Computed values

| crystal | space group | system | method | remark | result |
|---|---|---|---|---|---|
| Ga-Zn-O in the amorphous phase (Ga:Zn at. ratio 1:2) | - | O atom (neighbours Ga at 1.85 Å (which has 4 O), Ga at 1.92 Å (4 O), Zn at 1.96 Å (4 O); 2.76 Å from the defect) at an O vacancy (charge 0; the missing O was bonded to 2 Ga and 1 Zn; nearest metals Zn at 1.5 Å, Ga at 1.9 Å, Ga at 2.4 Å, Zn at 3.2 Å and Zn at 3.4 Å) | HSE06 on r²SCAN geometries | such values missed their lab check; a learned potential made the glass; the sign means little, as η is near 1 | C_Q (e²qQ/h) of ¹⁷O -5.77 MHz; electric-field-gradient (EFG) asymmetry η 0.99 |
| gaseous In(SiH3)2 | - | name: bis(silyl)indium | G0W0@ωB97X-D3(BJ)//ωB97X-D3(BJ) | not checked against measurements | ionisation energy of occupied level 7, counted from the highest, degenerate levels grouped 17.6 eV; ionisation energy of occupied level 8, counted from the highest, degenerate levels grouped 24.3 eV; ionisation energy of occupied level 9, counted from the highest, degenerate levels grouped 24.6 eV |
| the reaction Ti(N(CH3)2)2Cl2* → Ti(CH3NCH2)(N(CH3)2)Cl2* + H* on Si/Ti-terminated C54-TiSi2(131) (axes a < b < c) | - | - | harmonic transition-state theory on RPBE//rev-vdW-DF2 | the barrier may be too low, as DFT didn't follow the whole path; it probably has a faster way to split | lg(k_fwd/s⁻¹) at 200 °C 4.7; lg(k_fwd/s⁻¹) at 300 °C 6.3; lg(k_fwd/s⁻¹) at 400 °C 7.4; log10 of the site-normalized backward rate constant in s⁻¹ at unit coverages, 300 °C 5.5; common logarithm of the reaction probability per molecule striking the surface from the gas at 300 °C -7.8 |
| (111) face of TiN with NH filling all positions of the missing next nitrogen layer | - | C atom (in C2H6In; bonded to 3 H and In; one of 2 alike) of the adsorbed product of the step N-H* + InMe3 → N-InMe2* + CH4, surface coverage 1.08 nm⁻² | r²SCAN+rVV10 | an idealized termination; the product may have lower forms | carbon–hydrogen bond length 1.09 Å; carbon–indium bond length 2.19 Å; vertical distance above the highest heavy atom of the adsorbate-free surface 3.0 Å |
| W(110), with half a layer of O in threefold hollows (2×1) | - | O atom (bonded to 3 W of the surface) of reacted HCOOH (split into CH2O (on W) and O (on W)), coverage 0.88 per nm² | RPBE ΔSCF on r²SCAN+rVV10 geometries | not checked against measurements; other products may be lower | BE(O 1s) + Φ(adsorbate-free surface) − BE(O 1s, O bonded to C in HCOOH gas) -3.53 eV |
| trigonal Al3Ni2 | P-3m1 | vacancy-mediated migration of Rh, replacing nickel, with a nickel-site vacancy as its partner | RPBE on r²SCAN geometries | the same calculation in r2SCAN missed its lab check | Q at fixed vacancy concentration 2.46 eV |
| 4H-SiC | P6_3mc | Au incorporated on the Si sublattice, 4H polytype, charge -1, spin 1, on the hexagonal site of Si, about Cs symmetry, nucleus: C with 4 Si at 1.87 to 1.89 Å, 4.78 Å from the atom with the most spin, mean of 4 alike | PBEsol on HSE06 geometries | the ground state is unsure | A_iso(¹³C) 6.94 MHz; anisotropic ¹³C HFC A_aniso (A∥ = A_iso + 2A_aniso) 2.38 MHz; Voronoi atomic spin population ρ 0.043 electrons |
| LiNbO3-type TaLiO3 | - | Pt incorporated on the Ta sublattice | DFT (r2SCAN) | - | shortest Pt–O separation, defect charge 0 1.96 Å; off-centre displacement of the Pt atom at charge 0 0.10 Å; shortest Pt–O separation, defect charge -1 2.01 Å; off-centre displacement of the Pt atom at charge -1 0.11 Å; shortest Pt–O separation, defect charge -2 2.03 Å; off-centre displacement of the Pt atom at charge -2 0.09 Å |
| GaAs | - | complex formed by a H interstitial and N incorporated on the As sublattice, charge 0, spin 1/2, about C3v symmetry, nucleus: As with 4 Ga at 2.45 to 2.46 Å, 10.3 Å from the atom with the most spin, mean of 3 alike | PBEsol on HSE06 geometries | - | ⁷⁵As nuclear quadrupole coupling constant 2.06 MHz; Voronoi atomic spin population ρ 0.003 electrons |
| gas-phase formation of WBr3F2 and HBr from WBr4F and HF by protonolysis | - | - | ωB97M-V//ωB97X-D3(BJ) | this method missed its lab check on activation energies; strong spin-orbit coupling is left out | ΔH‡(298 K) relative to separated reactants on the doublet surface 4.8 kJ/mol |
| amorphous indium gallium zinc oxide with an atomic ratio of In:Ga:Zn = 1:2:1 | - | Zn atom (bonded to 5 O; 3.98 Å from the defect) at interstitial H (charge -1; as H on metal; nearest metals Ga at 1.6 Å, Zn at 2.1 Å, In at 2.8 Å, Zn at 3.0 Å and Zn at 3.2 Å) | DFT (r2SCAN) | such values missed their lab check; a learned potential made the glass; usually not the lowest form at this charge | ⁶⁷Zn NMR quadrupolar coupling parameter C_Q -24.7 MHz; electric-field-gradient (EFG) asymmetry η 0.44 |
| hydroxylated monoclinic ZrO2(-111), with 4.5 bridging OH per nm² | - | N atom (bonded to 2 H and C, and to Zr of the surface; donating an H bond to O) of intact adsorbed (3-aminopropyl)triethoxysilane, coverage 0.75 per nm² | r²SCAN on r²SCAN+rVV10 geometries | a bond of the surface opens | initial-state Bader charge of N (no core hole) -1.27 e; Bader charge on N in the core-hole state, including the charge of the hole -1.28 e; screening electrons gained by the adsorbate with the core hole (Bader count, which overstates charge transfer) 0.19 |
| wurtzite AlN | P63mc | Ca on Al's site next to a vacancy of N, charge +1, spin 1/2, about Cs symmetry, nucleus: Al with 3 N at 1.82 to 1.85 Å, with the most spin, mean of 2 alike | hybrid DFT (HSE06) | the isotropic part lacks core polarization | isotropic ²⁷Al HFCC 84.4 MHz; ²⁷Al anisotropic hyperfine constant b (A∥ = a + 2b) 16.3 MHz |
| gas-phase reaction TaMe5 + HF → TaMe4F + CH4 | - | - | PBE0-D3(BJ) | - | ΔS(298 K, 1 bar) for the reaction 5 J/(mol K) |
| amorphous Ga2O3 | - | O atom (bonded to 3 Ga; 2.48 Å from the defect) at an O vacancy (charge +2; the missing O was bonded to 3 Ga; nearest metals Ga at 1.9 Å, Ga at 2.4 Å, Ga at 2.7 Å, Ga at 3.0 Å and Ga at 3.2 Å) | LAK on r²SCAN geometries | such values missed their lab check; a learned potential made the glass | C_Q (e²qQ/h) of ¹⁷O 6.62 MHz |
| Hf(NH)Br* + H* → Hf(NH)* + HBr* step on the (100) surface of HfN with mixed Hf/N termination | - | - | r²SCAN+rVV10//rev-vdW-DF2 | the same calculation in rev-vdW-DF2 missed its lab check; freeing the products takes more than this barrier; probably too high; only an estimate, as no saddle converged; a reactant or product has no intact minimum | reaction barrier referenced to the separately adsorbed reactants 4.08 eV |
| O-site N near the a-Al2O3/a-InGa3Zn2O8 interface | - | 1.1 Å from interface 1 in a-InGa3Zn2O8, coordinated by 2 Ga and 1 In | DFT (r2SCAN) | one site in one model; the glass itself may hold the carrier; includes a wider rearrangement of the stack; not converged with the cell's size; the same calculation in HSE06 missed its lab check | Et − Ev (+3/+2), a-InGa3Zn2O8 1.09 eV; Et − Ev (+2/-1), a-InGa3Zn2O8 1.17 eV |
| gaseous TiCl3(NHtBu) | - | name: (tert-butylamido)trichlorotitanium | binary-encounter-Bethe (BEB) theory on G0W0 levels//ωB97X-D3(BJ) | not checked against measurements | maximum total electron-impact ionization cross section 27.4 Å²; position of the maximum in the electron ionisation cross-section 72 eV |
| GaSb | - | Mg interstitial, charge state +2, free-carrier scattering neglected | r²SCAN + T-matrix and Boltzmann transport | this method missed its lab check on dopants that give free carriers; the defect's scattering is probably a little low | phononic thermal conductivity at 300 K with 1 × 10¹⁷ defects per cubic centimeter 36.2 W/(m K); lattice thermal conductivity κL (300 K, 1e18 defects/cm³) 36.1 W/(m K); lattice heat conductivity for 1 × 10¹⁹ defects per cubic centimeter at 300 K 35.1 W/(m K); 300 K lattice thermal conductivity at a defect density of 1E20 cm-3 28.8 W/(m K); κph (T = 300 K, n_def = 1 × 10²¹ cm⁻³) 15.7 W/(m K) |
| reaction Ni(CH2CHCH2)(Cp)* → Ni(CH2CHCH)(Cp)* + H* on Ni-terminated δ-Ni2Si(100) (axes b < a < c) precovered with 7.6 H per nm² | - | 1.05 nm² of surface per periodic cell | rev-vdW-DF2 | this method missed its lab check on clean surfaces' barriers; the layer rearranges into a higher form than its reference, and a lower one may exist; an adsorbate's ring lies on the surface, and has nearly left its metal; the barrier may be too high, as the path starts above the reactants' lowest state | activation energy from the adsorbed reactant 0.99 eV |
| germanium (100)-(2×1) with a single chlorine on each dimer atom, after 3.1 Cl per nm² are replaced by fluorine | - | simulation cell with a 1.28 nm² cross-section parallel to the surface | r²SCAN+rVV10 | - | mean Bader charge of added F bonded to 1 Ge -0.69 e; mean F-Ge bond length for added F bonded to 1 Ge 1.737 Å |
| the gas-phase ligand exchange NbHF4 + SiH4 → NbH2F3 + SiH3F | - | - | ωB97M-V//ωB97X-D3(BJ) | not checked against measurements | H(products) − H(reactants) at 298 K 48.8 kJ/mol; Gibbs free energy of the products relative to the reactants at 100 °C and 1 bar 43.6 kJ/mol; Gibbs free energy of the products relative to the reactants at 200 °C and 1 bar 42.3 kJ/mol; Gibbs free energy of the products relative to the reactants at 300 °C and 1 bar 41.1 kJ/mol; Gibbs free energy of the products relative to the reactants at 400 °C and 1 bar 39.9 kJ/mol |
| amorphous In-Ga-Zn oxide (In:Ga:Zn = 4:2:3) | - | O atom (bonded to 2 In and 1 Zn; 2.53 Å from the defect) at an O vacancy holding two H (charge 0; as two H on metals; the missing O was bonded to 1 In, 1 Ga and 2 Zn; nearest metals Ga at 1.6 Å, Zn at 1.9 Å, In at 2.5 Å, Zn at 2.7 Å and Zn at 3.4 Å) | DFT (r2SCAN) | not checked against measurements; a learned potential made the glass; with the core hole its sign may differ | initial-state O 1s core-level shift (CLS) from the mean O binding energy in the defect-free film -0.11 eV; ΔEB(O 1s, initial state) with respect to the same site in the defect-free cell 0.21 eV |
| amorphous SiO2 with 4.1 OH per nm² | - | band of the rock of CH2 bonded to C and N (mixed with the rock of CH3 bonded to C; the lower in wavenumber of 2 such; 2 modes per cell) at the reacting site before the step O-H* + (O)2Hf(NEtMe)2* → (O)3Hf(NEtMe)* + HNEtMe (earlier: Hf(NEtMe)4 binds at O-H and loses NEtMe as HNEtMe, then the grafted group loses NEtMe as HNEtMe to another O-H), 1.5 nm² cell | DFT-PBEsol | not checked against measurements; one small patch, and a learned potential made the glass | IR intensity per cell with the field normal to the surface 0.1 km/mol |
| transition state of the gas-phase ligand exchange PtH2(MeCp)(CH3) + AlH3 → PtH3(MeCp) + AlH2(CH3) | - | singlet channel, step 1 out of 2 | ωB97X-D3(BJ) | - | absolute value of the imaginary frequency 393 cm-1; additional inter-reactant Pt–Al bond distance 2.68 Å; Mayer bond index of the additional Pt–Al bond joining the two reactants 0.31; Hirshfeld partial charge summed over the first reactant's atoms 0.26 e |
| gas-phase formation of GaF3 and C2H6 from Ga(C2H5)F2 and HF by protonolysis | - | - | ωB97X-D3(BJ) | - | change in entropy from reactants to products at 298 K and 1 bar -8.2 J/(mol K); zero-point energy correction to the reaction enthalpy 6.2 kJ/mol |
| amorphous In-Ga oxide (In:Ga = 2:1) | - | O atom (bonded to 1 In and 2 Ga; 3.45 Å from the defect) at an O vacancy (charge 0; the missing O was bonded to 3 In; nearest metals In at 1.6 Å, In at 1.9 Å, In at 2.3 Å, In at 3.3 Å and In at 3.5 Å) | HSE06 on r²SCAN geometries | such values missed their lab check; a learned potential made the glass | C_Q (e²qQ/h) of ¹⁷O 4.56 MHz |
| non-crystalline SiOₓ of composition x = 1.75 (Si40O70 cell) | - | reaction Si-Si + HCl → Si-Cl + H-Si of one molecule with one Si-Si bond, selected typical bond: 2.34 Å, target Si coordination: 3 O and 1 Si, leaving Si coordination: 3 O and 1 Si, angles to the bond at the leaving atom: 102°, 115°, 120° | rev-vdW-DF2 on r²SCAN+rVV10 geometries | the same calculation in r2SCAN+rVV10 missed its lab check on reaction energies; the glass is a bond-switching model | reaction energy relative to the gas-phase molecule and the pristine glass (negative = exothermic) 0.12 eV |
| wurtzite ZnO co-doped with Na (16.7% of cation sites) and In (16.7% of cation sites) | - | zero stress, single Zn32Na8In8O48 SQS, homogeneous polarization switching via the nonpolar h-BN-like phase | r²SCAN+rVV10 | - | mean anion displacement relative to the cations 1.167 Å; effective charge per anion over the polarization reversal path -2.03 e |
| pristine Ru(0001) | - | band of the antisymmetric Ru-N stretch of NH2 bonded to two Ru (one mode per cell) at the reacting site before the step NH2* → NH* + H* (earlier: NH2 is adsorbed alone), cell covering 1.0 square nanometres | r²SCAN+rVV10 | such values missed their lab check in r2SCAN+rVV10 | harmonic wavenumber 338 cm-1; vibrational wavenumber in the harmonic approximation with hydrogen exchanged for deuterium 315 cm-1 |
| pristine RuO2(110) | - | ordered monolayer of the amine C12H27N (R-NH2 → RNH2*, R = dodecyl), 5.1 molecules per square nanometre, with 2 in the computational cell | r²SCAN+rVV10 on rev-vdW-DF2 geometries | this kind of calculation missed its lab check; r2SCAN+rVV10's magnetism here may be an artefact; such changes were mostly too negative; not every molecule is bonded to the surface; without spin, though the layer may be magnetic | ΔWF upon coating -1.42 eV |
| wurtzite Zn0.67Mg0.33O(0001) film sandwiched between Si-terminated NiSi2(111) electrodes under short-circuit conditions | - | 8 cation planes thick, ordered alloy with zigzag chains of the rarer cation, fluorite-type NiSi2 strained to fit the film, abrupt single-domain model, planes counted from the interface that the polarization points away from | r²SCAN+rVV10 | not checked against measurements | out-of-plane polar shift between the cation and anion sublattices at cation layer 1 0.52 Å; out-of-plane polar shift between the cation and anion sublattices at cation layer 2 0.60 Å; out-of-plane polar shift between the cation and anion sublattices at cation layer 3 0.60 Å; out-of-plane polar shift between the cation and anion sublattices at cation layer 4 0.61 Å; out-of-plane polar shift between the cation and anion sublattices at cation layer 5 0.61 Å; out-of-plane polar shift between the cation and anion sublattices at cation layer 6 0.60 Å |